Relaxed structures from a DFT study of interstitial H near the interface of Si3N4 on Si(111)

They can include metastable forms and reference structures, such as a clean host or a free molecule. Learned potentials proposed many of the starting structures, and made any amorphous part.

A periodic cell (H26N83Si172, net moment 1 μB), relaxed in r2SCAN:
281
Lattice="11.5491 0 0 0 13.3358 0 -0.9832 0.6514 26.3475" pbc="T T T"
Si 7.426 6.51 0.449
Si 1.611 3.391 0.492
Si 11.139 6.687 0.462
Si 3.614 6.928 0.564
Si 11.221 0.312 0.732
Si 5.273 3.602 0.701
Si 1.786 10.186 0.657
Si 5.683 10.211 0.714
Si 3.49 0.189 0.773
Si 9.317 10.24 0.923
Si 9.341 3.389 0.999
Si 7.49 0.185 1.146
Si 1.64 5.693 1.172
Si 11.315 9.004 1.257
Si 7.471 8.856 1.384
Si 5.44 5.764 1.523
Si 3.682 9.101 1.456
Si 1.571 12.398 1.494
Si 5.464 12.409 1.546
Si 3.483 2.386 1.571
Si 7.256 2.479 1.603
Si 9.32 5.67 1.588
Si 11.322 2.414 1.716
Si 9.431 12.421 1.804
Si 1.662 5.698 3.656
Si 11.32 9.02 3.715
Si 7.445 8.984 3.787
Si 3.632 9.057 3.815
Si 3.553 2.393 3.914
Si 7.382 2.424 3.94
Si 9.348 5.72 3.923
Si 5.506 5.752 3.883
Si 1.627 12.399 3.864
Si 5.482 12.413 3.886
Si 11.302 2.386 4.023
Si 9.422 12.394 4.083
Si 1.686 7.909 4.533
Si 3.554 4.627 4.621
Si 11.31 4.635 4.647
Si 9.394 7.955 4.618
Si 7.417 11.249 4.598
Si 3.567 11.275 4.611
Si 1.665 1.261 4.745
Si 5.481 1.291 4.709
Si 9.326 1.31 4.746
Si 7.414 4.632 4.703
Si 5.519 7.957 4.673
Si 11.328 11.213 4.686
Si 1.686 7.911 6.928
Si 3.566 4.609 7.004
Si 7.437 4.626 7.042
Si 11.279 4.612 7.012
Si 9.374 7.945 6.982
Si 5.51 7.956 7.025
Si -0.237 11.272 7.025
Si 3.587 11.278 6.955
Si 7.407 11.274 6.971
Si 1.672 1.273 7.089
Si 5.507 1.29 7.056
Si 9.334 1.287 7.093
Si 1.686 10.145 7.718
Si 9.348 10.176 7.713
Si 1.635 3.514 7.843
Si 5.516 3.527 7.824
Si -0.244 6.827 7.759
Si 3.596 6.811 7.799
Si 7.431 6.846 7.791
Si 5.491 10.184 7.798
Si -0.269 13.515 7.841
Si 3.604 13.473 7.802
Si 9.341 3.501 7.867
Si 7.405 13.485 7.854
Si 1.685 10.178 10.04
Si 9.351 10.168 10.036
Si -0.241 6.81 10.107
Si 7.412 6.835 10.14
Si 3.637 13.472 10.135
Si 1.6 3.514 10.217
Si 9.301 3.476 10.242
Si 5.518 3.55 10.194
Si 3.61 6.778 10.168
Si 5.481 10.176 10.161
Si 7.41 13.435 10.24
Si -0.257 13.545 10.212
Si -0.254 9.069 10.715
Si 3.576 2.379 10.814
Si 3.547 9.014 10.838
Si 7.439 9.067 10.84
Si 9.343 5.731 10.876
Si 9.383 12.349 10.884
Si 1.699 12.397 10.874
Si 1.668 5.744 11.01
Si -0.322 2.433 11.12
Si 5.545 5.736 11.108
Si 5.475 12.347 11.109
Si 7.278 2.249 11.243
H 5.908 1.69 11.881
Si -0.27 9.083 13.002
Si 3.631 2.353 13.114
Si 9.362 5.81 13.196
Si 3.482 9.045 13.151
Si 7.403 9.084 13.158
Si 9.385 12.349 13.21
Si 1.679 12.451 13.21
Si 1.779 5.803 13.4
Si -0.286 2.573 13.551
Si 5.598 5.733 13.557
Si 5.412 12.323 13.55
Si 7.52 2.31 13.711
Si 9.371 8.053 13.877
Si -0.193 11.255 13.889
Si 1.683 1.368 14.016
Si 5.441 8.091 14.002
Si 7.456 11.248 14.027
Si 3.648 4.476 14.087
Si 1.535 8.062 14.076
Si -0.247 5.037 14.208
Si 3.397 11.125 14.174
Si 9.561 1.067 14.314
Si 5.337 1.217 14.351
Si 7.647 4.673 14.359
H 7.644 11.04 15.497
N 9.685 8.228 15.595
N 5.391 8.691 15.627
N 0.158 11.22 15.629
N 1.952 1.454 15.729
N 3.535 3.871 15.69
H 7.067 2.159 15.802
N -0.539 5.873 15.825
N 1.044 8.429 15.801
N 3.009 10.454 15.816
N 9.87 13.579 15.866
H 9.369 9.117 15.973
N 4.774 1.218 16.079
N 8.093 4.828 16.057
H 6.144 8.345 16.22
Si 3.341 2.235 16.314
Si -0.419 7.619 16.316
Si 1.338 10.105 16.325
H 1.541 0.764 16.363
Si 9.727 5.01 16.649
Si 4.31 9.571 16.629
H -0.304 3.164 16.657
Si -0.569 12.392 16.665
N 7.146 2.258 16.814
N 10.273 3.383 16.844
Si 8.777 13.353 17.197
Si 7.1 3.949 17.272
Si 4.023 4.394 17.277
N 7.054 13.011 17.265
Si 5.944 1.149 17.381
N 5.626 4.629 17.513
H 3.227 7.632 17.51
H 8.197 7.84 17.54
H 3.526 12.434 17.58
H 1.985 5.422 17.672
N 5.229 10.57 17.675
N 9.683 11.901 17.668
N 0.663 13.055 17.733
N 3.663 8.506 17.794
N 3.254 2.87 17.893
N 2.927 5.526 18.036
N 10.848 8.157 18.049
N 1.003 10.401 18.026
Si 6.622 11.503 18.034
H 0.329 0.562 18.195
N 9.601 5.8 18.177
Si 9.644 2.714 18.281
N 9.389 1.04 18.431
Si 9.288 7.424 18.411
N 7.859 10.357 18.531
N 3.23 12.16 18.513
N 8.172 3.61 18.646
Si 1.565 11.937 18.714
H 10.136 5.377 18.927
N 5.134 1.431 19.021
Si 0.096 9.338 19.042
H 0.165 3.505 19.149
Si 9.253 11.21 19.14
Si 4.463 11.153 19.176
Si 4.443 8.373 19.301
N -0.595 2.896 19.425
N 6.136 8.112 19.369
H 7.339 1.066 19.545
Si 3.759 2.549 19.454
N 5.896 12.066 19.481
Si 3.076 5.57 19.746
Si 7.351 9.252 19.681
Si 8.701 0.664 19.943
H 1.647 1.685 19.921
N 8.485 7.774 20.001
N 10.353 10.154 20.01
N 3.714 7.116 20.148
Si 7.793 4.178 20.177
Si 5.589 13.581 20.173
N 4.061 4.153 20.274
N 6.605 5.412 20.288
N 4.136 9.811 20.265
N 8.604 12.326 20.313
N 1.191 8.998 20.358
N 1.512 11.966 20.447
N 2.439 1.968 20.493
N 1.523 6.104 20.534
Si 6.833 7.011 20.471
Si 2.208 7.682 20.831
H 9.087 7.877 20.825
N 9.286 4.52 20.938
Si 10.381 3.157 20.999
N 9.178 1.814 21.155
N 6.774 3.236 21.234
Si 5.505 4.408 21.221
N 7.207 9.936 21.218
N 4.378 12.954 21.269
Si 1.368 10.487 21.375
N 6.577 0.651 21.571
Si 2.776 12.507 21.623
Si 7.748 11.55 21.715
N 0.339 3.91 21.787
Si 10.219 10.104 21.788
Si 0.665 5.571 21.905
Si 7.616 1.959 21.972
Si 3.776 9.644 22.036
N 6.531 7.355 22.142
Si 2.071 1.952 22.206
N 2.749 10.931 22.341
N 2.738 8.252 22.376
Si 9.429 5.038 22.526
N -0.839 6.208 22.522
Si 6.609 8.975 22.55
N 0.155 10.439 22.521
N 9.127 11.171 22.605
Si 5.495 13.137 22.576
N 9.613 8.7 22.76
N 2.425 13.67 22.772
N 5.183 4.99 22.866
N 6.538 11.891 23.013
H 2.609 5.484 23.104
N 5.085 9.549 23.07
N 0.596 1.914 23.189
N 3.332 2.691 23.243
N 8.053 5.507 23.319
N 1.689 5.884 23.287
N 9.954 3.621 23.413
Si 6.454 6.113 23.386
Si 0.102 3.521 23.49
N 7.816 1.906 23.669
Si 10.488 7.478 23.651
Si 1.98 7.545 23.775
Si 8.911 9.925 23.796
Si 3.3 1.074 24.028
Si 4.388 3.854 23.997
N 4.966 13.911 24.014
N 0.431 8.21 24.135
N 7.294 9.533 24.086
Si 5.95 10.655 24.075
Si 0.202 9.95 24.18
Si 6.36 1.533 24.56
Si 9.124 2.673 24.588
Si 0.586 1.704 24.898
N 5.605 2.993 24.867
N 10.182 10.175 24.907
Si 8.351 5.704 25.001
H 3.916 7.97 24.965
H 2.046 11.189 24.974
N 6.726 6.452 25.15
N 9.68 6.877 25.126
N 0.638 3.484 25.163
H 6.287 3.67 25.205
N 2.969 7.664 25.17
H 4.948 12.259 25.219
H 3.327 5.544 25.319
N 1.144 10.837 25.268
H 10.143 11.107 25.303
N 2.164 0.991 25.383
N 10.349 1.467 25.351
N 3.862 4.687 25.388
N 5.056 11.255 25.377
N 8.536 4.039 25.597
H 7.671 13.33 25.598
H 8.141 11.284 25.834
N 7.072 0.767 25.861

A periodic cell (H26N83Si172, net moment 1 μB), relaxed in r2SCAN:
281
Lattice="11.5491 0 0 0 13.3358 0 -0.9832 0.6514 26.3475" pbc="T T T"
Si 7.428 6.512 0.45
Si 1.614 3.394 0.49
Si 11.141 6.688 0.463
Si 3.616 6.928 0.563
Si 11.223 0.315 0.729
Si 5.276 3.603 0.698
Si 1.788 10.187 0.653
Si 5.685 10.212 0.713
Si 3.491 0.192 0.772
Si 9.319 10.241 0.919
Si 9.344 3.39 0.997
Si 7.493 0.187 1.145
Si 1.644 5.694 1.175
Si 11.317 9.004 1.254
Si 7.474 8.858 1.381
Si 5.444 5.763 1.521
Si 3.685 9.102 1.452
Si 1.573 12.399 1.49
Si 5.466 12.411 1.544
Si 3.486 2.389 1.569
Si 7.26 2.48 1.602
Si 9.323 5.67 1.59
Si 11.325 2.417 1.712
Si 9.435 12.422 1.8
Si 1.674 5.695 3.66
Si 11.328 9.017 3.712
Si 7.452 8.982 3.784
Si 3.639 9.055 3.81
Si 3.56 2.393 3.912
Si 7.39 2.422 3.938
Si 5.516 5.745 3.88
Si 9.356 5.716 3.927
Si 1.632 12.398 3.86
Si 5.488 12.413 3.884
Si 11.31 2.387 4.018
Si 9.43 12.392 4.078
Si 1.694 7.907 4.531
Si 3.568 4.623 4.63
Si 11.322 4.633 4.649
Si 9.401 7.952 4.617
Si 7.425 11.248 4.593
Si 3.574 11.273 4.604
Si 1.671 1.26 4.738
Si 5.487 1.291 4.705
Si 9.336 1.308 4.739
Si 7.421 4.627 4.71
Si 5.527 7.95 4.663
Si 11.335 11.21 4.683
Si 1.698 7.908 6.926
Si 3.595 11.273 6.947
Si -0.249 4.609 7.015
Si 3.592 4.601 7.017
Si 5.521 7.943 7.011
Si 9.383 7.939 6.98
Si -0.229 11.268 7.022
Si 7.419 11.274 6.964
Si 1.68 1.272 7.081
Si 5.518 1.288 7.052
Si 9.348 1.285 7.084
Si 7.447 4.615 7.052
Si 1.695 10.142 7.715
Si 9.356 10.172 7.709
Si 1.659 3.508 7.848
Si -0.231 6.826 7.756
Si 3.607 6.808 7.799
Si 7.441 6.838 7.789
Si 5.503 10.17 7.769
Si -0.258 13.511 7.838
Si 3.612 13.47 7.785
Si 7.418 13.489 7.846
Si 5.533 3.511 7.858
Si 9.364 3.498 7.859
Si 1.694 10.174 10.039
Si 9.354 10.172 10.032
Si -0.227 6.811 10.104
Si 7.423 6.821 10.139
Si 5.494 10.148 10.123
Si 3.625 13.459 10.114
Si 1.651 3.508 10.227
Si 5.574 3.506 10.245
Si 9.35 3.472 10.235
Si 3.629 6.775 10.171
Si -0.255 13.544 10.209
Si 7.401 13.475 10.233
Si -0.248 9.072 10.711
Si 3.62 2.35 10.834
Si 3.558 9.013 10.834
Si 7.448 9.056 10.834
Si 9.362 5.731 10.87
Si 1.694 12.39 10.875
Si 9.37 12.361 10.877
Si 1.686 5.745 11.009
Si 5.472 12.323 11.029
Si -0.278 2.435 11.115
Si 5.554 5.718 11.11
Si 7.447 2.34 11.162
H 6.439 13.606 12.813
Si -0.263 9.084 12.999
Si 3.607 2.343 13.132
Si 3.5 9.055 13.149
Si 9.365 5.808 13.189
Si 7.407 9.077 13.155
Si 9.403 12.342 13.199
Si 1.687 12.458 13.212
Si 1.786 5.808 13.398
Si -0.298 2.574 13.55
Si 5.502 12.39 13.461
Si 7.465 2.308 13.648
Si 5.604 5.731 13.558
Si 9.376 8.05 13.87
Si -0.18 11.257 13.884
Si 1.661 1.369 14.032
Si 5.446 8.087 14.006
Si 7.483 11.241 14.012
Si 3.648 4.477 14.092
Si 1.543 8.07 14.075
Si -0.244 5.039 14.203
Si 3.393 11.132 14.184
Si 9.534 1.064 14.291
Si 7.648 4.66 14.343
Si 5.315 1.241 14.388
H 7.621 11.043 15.488
N 9.684 8.226 15.59
N 5.386 8.69 15.631
N 0.15 11.226 15.628
N 1.931 1.462 15.745
N 3.516 3.883 15.698
H 7.091 2.138 15.799
N -0.538 5.874 15.821
N 1.042 8.435 15.797
N 2.997 10.454 15.819
N 9.847 13.587 15.853
N 8.095 4.82 16.044
H 9.368 9.116 15.965
N 4.752 1.246 16.103
H 6.132 8.339 16.229
Si 3.313 2.252 16.33
Si -0.42 7.619 16.312
Si 1.327 10.111 16.328
H 1.518 0.775 16.383
Si 9.725 5.011 16.64
Si 4.302 9.571 16.629
H -0.302 3.167 16.656
Si -0.585 12.401 16.657
N 7.149 2.254 16.81
N 10.275 3.385 16.842
Si 8.762 13.364 17.191
Si 7.102 3.948 17.261
Si 4.02 4.404 17.281
N 7.039 13.019 17.265
Si 5.937 1.162 17.39
N 5.627 4.623 17.506
H 3.226 7.631 17.514
H 8.191 7.849 17.534
H 3.515 12.44 17.576
H 1.989 5.436 17.674
N 5.218 10.576 17.673
N 9.668 11.909 17.66
N 0.646 13.061 17.733
N 3.657 8.508 17.796
N 3.237 2.889 17.906
N 2.93 5.542 18.038
N 10.844 8.16 18.046
N 0.993 10.406 18.027
Si 6.611 11.509 18.033
H 0.304 0.561 18.202
N 9.594 5.804 18.167
Si 9.643 2.717 18.278
N 9.385 1.043 18.427
Si 9.283 7.429 18.403
N 7.849 10.363 18.528
N 3.219 12.167 18.509
N 8.171 3.614 18.64
Si 1.553 11.944 18.712
H 10.129 5.383 18.918
N 5.128 1.443 19.026
Si 0.088 9.341 19.041
H 0.16 3.512 19.148
Si 9.245 11.216 19.134
Si 4.452 11.16 19.173
Si 4.438 8.379 19.303
N -0.596 2.898 19.423
N 6.131 8.117 19.368
H 7.335 1.073 19.544
Si 3.752 2.558 19.461
N 5.885 12.074 19.478
Si 3.074 5.579 19.749
Si 7.346 9.257 19.678
Si 8.697 0.669 19.94
H 1.632 1.722 19.921
N 8.48 7.779 19.995
N 10.345 10.159 20.006
Si 7.79 4.182 20.172
N 3.712 7.123 20.154
Si 5.582 13.588 20.173
N 4.058 4.161 20.277
N 6.603 5.417 20.285
N 4.129 9.818 20.263
N 8.597 12.331 20.31
N 1.184 9.003 20.357
N 1.506 11.972 20.446
N 2.433 1.972 20.497
N 1.52 6.111 20.532
Si 6.83 7.015 20.468
Si 2.202 7.689 20.831
H 9.085 7.881 20.818
N 9.283 4.524 20.934
Si 10.378 3.161 20.997
N 9.175 1.817 21.153
N 6.773 3.24 21.231
Si 5.504 4.414 21.221
N 7.203 9.94 21.215
N 4.372 12.962 21.27
Si 1.363 10.492 21.373
N 6.573 0.655 21.57
Si 2.769 12.514 21.622
Si 7.743 11.554 21.713
N 0.336 3.915 21.784
Si 10.213 10.108 21.785
Si 0.662 5.576 21.904
Si 7.613 1.963 21.969
Si 3.771 9.65 22.035
N 6.53 7.359 22.14
Si 2.068 1.955 22.209
N 2.744 10.937 22.339
N 2.732 8.259 22.377
Si 9.427 5.042 22.523
N 10.707 6.212 22.52
Si 6.606 8.979 22.547
N 0.15 10.443 22.518
N 9.122 11.175 22.603
Si 5.492 13.141 22.575
N 9.609 8.703 22.758
N 2.422 13.673 22.775
N 5.183 4.994 22.865
N 6.534 11.895 23.01
H 2.605 5.485 23.107
N 5.081 9.553 23.067
N 0.593 1.918 23.188
N 3.331 2.694 23.243
N 8.052 5.51 23.317
N 1.685 5.888 23.286
N 9.952 3.623 23.409
Si 6.454 6.117 23.386
Si 0.1 3.526 23.488
Si 10.485 7.482 23.649
N 7.815 1.909 23.666
Si 1.977 7.548 23.775
Si 8.908 9.93 23.794
Si 3.299 1.077 24.029
Si 4.388 3.857 23.995
N 4.965 13.913 24.015
N 0.428 8.214 24.134
N 7.291 9.537 24.084
Si 5.946 10.658 24.073
Si 0.199 9.953 24.176
Si 6.359 1.535 24.559
Si 9.123 2.675 24.585
Si 0.585 1.708 24.897
N 5.605 2.996 24.865
N 10.179 10.179 24.905
Si 8.351 5.707 25
H 3.914 7.975 24.962
H 2.045 11.192 24.968
N 6.727 6.455 25.15
N 9.681 6.879 25.126
N 0.637 3.489 25.16
H 6.289 3.673 25.201
N 2.969 7.663 25.168
H 4.947 12.262 25.218
N 10.349 1.471 25.349
H 3.336 5.553 25.317
N 1.143 10.839 25.264
H 10.142 11.111 25.301
N 2.162 0.995 25.383
N 3.862 4.69 25.386
N 5.055 11.258 25.376
N 8.536 4.041 25.594
H 7.676 13.336 25.596
H 8.143 11.288 25.831
N 7.074 0.771 25.859

A periodic cell (H26N83Si172, net moment 1 μB), relaxed in r2SCAN:
281
Lattice="11.5491 0 0 0 13.3358 0 -0.9832 0.6514 26.3475" pbc="T T T"
Si 1.602 3.397 0.49
Si 7.418 6.517 0.455
Si 11.134 6.694 0.47
Si 3.609 6.934 0.567
Si 11.217 0.316 0.73
Si 5.266 3.608 0.71
Si 1.781 10.188 0.671
Si 5.678 10.211 0.719
Si 3.485 0.193 0.774
Si 9.313 10.242 0.928
Si 9.338 3.39 0.994
Si 7.484 0.189 1.149
Si 1.636 5.699 1.168
Si 11.31 9.005 1.277
Si 7.467 8.857 1.386
Si 5.434 5.771 1.526
Si 3.678 9.104 1.464
Si 1.567 12.403 1.496
Si 5.459 12.411 1.546
Si 3.473 2.39 1.57
Si 7.252 2.483 1.602
Si 9.314 5.672 1.588
Si 11.318 2.418 1.713
Si 9.428 12.425 1.801
Si 1.661 5.703 3.645
Si 11.314 9.021 3.726
Si 7.439 8.98 3.788
Si 3.626 9.059 3.822
Si 3.541 2.396 3.912
Si 7.374 2.427 3.94
Si 9.346 5.722 3.926
Si 5.499 5.756 3.885
Si 1.62 12.402 3.868
Si 5.474 12.412 3.886
Si 11.296 2.389 4.02
Si 9.416 12.393 4.08
Si 1.682 7.908 4.534
Si 3.549 4.63 4.609
Si 11.319 4.64 4.628
Si 9.39 7.956 4.621
Si 7.413 11.242 4.58
Si 3.562 11.275 4.61
Si 1.658 1.262 4.742
Si 5.471 1.29 4.695
Si 9.322 1.308 4.732
Si 7.408 4.635 4.696
Si 5.516 7.958 4.675
Si 11.323 11.215 4.685
Si 1.683 7.912 6.932
Si 7.405 11.26 6.949
Si 5.495 1.288 7.041
Si -0.244 4.623 6.987
Si 3.563 4.611 6.988
Si 7.432 4.627 7.035
Si 9.373 7.945 6.989
Si 5.507 7.953 7.028
Si -0.242 11.274 7.025
Si 3.581 11.275 6.953
Si 1.664 1.272 7.087
Si 9.33 1.283 7.077
Si 1.682 10.144 7.713
Si 9.347 10.179 7.715
Si 1.648 3.51 7.841
Si 5.503 3.525 7.796
Si 9.372 3.514 7.791
Si -0.241 6.827 7.758
Si 3.594 6.807 7.791
Si 7.433 6.843 7.784
Si 5.491 10.182 7.787
Si -0.276 13.513 7.833
Si 3.598 13.469 7.785
Si 7.396 13.469 7.807
Si 1.68 10.177 10.038
Si 9.348 10.182 10.043
Si 9.378 3.501 10.145
Si -0.237 6.81 10.112
Si 7.416 6.829 10.134
Si 3.615 13.454 10.119
Si 1.638 3.509 10.227
Si 5.516 3.534 10.163
Si 3.619 6.778 10.162
Si 5.492 10.177 10.151
Si 7.388 13.441 10.183
Si -0.27 13.546 10.208
Si -0.255 9.07 10.711
Si 3.606 2.344 10.823
Si 7.439 2.362 10.848
Si 3.552 9.017 10.82
Si 7.445 9.061 10.832
Si 9.349 5.728 10.868
Si 1.68 12.391 10.872
Si 9.359 12.372 10.894
Si 1.682 5.742 11.008
Si -0.299 2.437 11.098
Si 5.551 5.717 11.088
Si 5.463 12.352 11.083
H 7.472 2.348 12.371
Si -0.289 9.072 12.999
Si 3.604 2.323 13.127
Si 3.469 9.023 13.133
Si 9.355 5.761 13.2
Si 7.402 9.057 13.152
Si 1.656 12.446 13.212
Si 9.335 12.372 13.23
Si 1.78 5.787 13.402
Si -0.349 2.569 13.54
Si 5.592 5.721 13.54
Si 5.389 12.259 13.521
Si 9.361 8.018 13.878
Si -0.22 11.255 13.892
Si 1.627 1.369 14.016
Si 5.433 8.079 13.99
Si 7.438 11.216 14.032
Si 3.657 4.454 14.08
Si 1.527 8.048 14.071
Si -0.244 5.022 14.215
Si 3.372 11.098 14.153
Si 5.242 1.097 14.397
Si 9.522 1.061 14.422
Si 7.625 4.697 14.436
Si 7.38 2.258 14.683
H 7.602 11.029 15.512
N 9.691 8.209 15.597
N 5.393 8.681 15.617
N 0.168 11.191 15.631
N 1.863 1.516 15.742
N 3.613 3.832 15.695
N -0.515 5.867 15.847
N 1.057 8.416 15.807
N 3.015 10.449 15.811
N 9.947 13.544 15.909
H 9.361 9.094 15.971
N 4.642 1.083 16.131
H 5.89 2.893 16.134
N 8.084 4.992 16.135
H 6.147 8.333 16.206
Si 3.285 2.221 16.336
Si -0.409 7.618 16.319
Si 1.354 10.087 16.323
H 1.483 0.795 16.36
N 6.774 2.515 16.511
H -0.413 3.101 16.542
Si 4.324 9.577 16.614
Si 9.742 5.048 16.674
Si -0.52 12.354 16.686
N 10.2 3.38 16.815
N 7.087 13.087 17.24
Si 8.842 13.304 17.212
Si 7.084 4.138 17.319
Si 3.993 4.42 17.29
Si 5.88 1.131 17.361
H 3.228 7.658 17.501
N 5.583 4.742 17.564
H 8.21 7.775 17.55
N 5.247 10.593 17.648
H 3.526 12.443 17.576
H 1.932 5.42 17.685
N 9.721 11.882 17.702
N 0.691 13.044 17.747
N 3.676 8.524 17.79
N 3.249 2.889 17.902
N 2.878 5.537 18.03
N 1.011 10.396 18.027
Si 6.633 11.533 18.007
N 10.854 8.153 18.058
H 0.352 0.555 18.197
N 9.65 5.777 18.234
Si 9.639 2.732 18.284
N 9.341 1.068 18.41
Si 9.308 7.409 18.437
N 7.86 10.375 18.524
N 3.243 12.161 18.51
N 8.115 3.575 18.619
Si 1.585 11.922 18.724
H 10.317 5.424 18.913
N 5.138 1.455 19.009
Si 0.101 9.338 19.048
H 0.184 3.463 19.15
Si 4.483 11.163 19.164
Si 9.258 11.201 19.166
Si 4.447 8.38 19.298
N -0.617 2.91 19.425
N 6.14 8.115 19.363
N 5.906 12.102 19.442
H 7.316 1.059 19.538
Si 3.75 2.572 19.465
Si 3.057 5.585 19.742
Si 7.348 9.264 19.673
Si 8.675 0.672 19.941
H 1.737 1.501 19.948
N 8.488 7.787 20.007
N 10.356 10.148 20.022
N 3.709 7.124 20.137
Si 7.778 4.17 20.178
Si 5.594 13.598 20.167
N 4.049 4.169 20.274
N 6.606 5.418 20.285
N 4.155 9.824 20.256
N 8.606 12.334 20.316
N 1.197 9.007 20.362
N 2.447 1.98 20.496
N 1.514 6.118 20.532
Si 6.837 7.019 20.473
N 1.52 11.967 20.451
Si 2.208 7.69 20.835
H 9.08 7.898 20.839
N 9.269 4.52 20.929
Si 10.373 3.166 21.012
N 9.157 1.826 21.138
N 6.754 3.237 21.23
Si 5.495 4.424 21.227
N 7.207 9.948 21.21
N 4.386 12.944 21.253
Si 1.373 10.49 21.386
N 6.573 0.658 21.566
Si 2.785 12.505 21.627
Si 7.753 11.553 21.726
N 0.337 3.918 21.778
Si 10.225 10.102 21.801
Si 0.66 5.579 21.907
Si 7.604 1.968 21.977
Si 3.786 9.648 22.033
N 6.532 7.363 22.139
Si 2.073 1.961 22.212
N 2.758 10.932 22.342
N 2.748 8.257 22.374
Si 9.417 5.044 22.52
N 10.703 6.21 22.519
Si 6.615 8.982 22.548
N 0.161 10.443 22.529
N 9.133 11.174 22.607
Si 5.495 13.139 22.572
N 9.613 8.703 22.761
N 2.431 13.676 22.763
N 5.175 5.004 22.864
N 6.542 11.899 23.012
H 2.608 5.487 23.099
N 5.093 9.557 23.064
N 0.594 1.918 23.181
N 3.33 2.7 23.24
N 8.048 5.512 23.318
N 1.69 5.892 23.28
N 9.946 3.608 23.381
Si 6.452 6.122 23.393
Si 0.097 3.524 23.484
N 7.813 1.905 23.666
Si 10.486 7.479 23.656
Si 1.985 7.55 23.777
Si 8.915 9.929 23.804
Si 3.297 1.079 24.03
Si 4.384 3.862 24.001
N 4.962 13.916 24.003
N 0.433 8.211 24.126
N 7.297 9.539 24.082
Si 5.952 10.661 24.079
Si 0.208 9.951 24.191
Si 6.356 1.535 24.561
Si 9.124 2.674 24.584
Si 0.58 1.709 24.896
N 5.605 2.998 24.854
N 10.186 10.172 24.908
Si 8.349 5.711 25.006
H 3.921 7.966 24.971
H 2.058 11.172 24.997
N 6.723 6.46 25.147
N 9.678 6.884 25.125
N 0.627 3.492 25.152
H 6.282 3.672 25.21
N 2.97 7.67 25.17
H 4.953 12.262 25.227
N 10.345 1.47 25.342
H 3.321 5.547 25.323
N 1.146 10.836 25.279
H 10.145 11.091 25.332
N 2.159 0.997 25.377
N 3.859 4.691 25.39
N 5.051 11.257 25.375
N 8.541 4.042 25.586
H 7.668 13.333 25.601
H 8.141 11.278 25.834
N 7.062 0.766 25.859
